Calculated properties

Q: What does DFT (PBEsol) give for ordered In0.5Ga0.5Sb in #8 (Cm ordered phase)?
A: The energy relative to the ordered P1 structure is 6.269 meV atom⁻¹.

Q: What does PET-MAD-S 1.6+D3(BJ) (machine-learned potential) give for ordered Ga0.5Al0.5As in #8 (R3m ordered phase)?
A: The energy relative to the ordered P1 structure is -0.830 meV atom⁻¹.

Q: What does DFT (PBE) give for ScInSiGeO7 in C2 (C2 order with 0% unlike pairs)?
A: The energy relative to the ordered P1 structure is -0.393 meV atom⁻¹.